Within r2SCAN (VASP, relaxed, force limit: 0.06, test path: True), Si migration along the Si⁰–Si³⁺–O path at the Si(110)/SiO₂ interface under -3.0% strain (model G, entry 7, Si–Si distance 2.42 Å, Si–O–Si angle 128°) is found to have a migration barrier of 1.55 eV.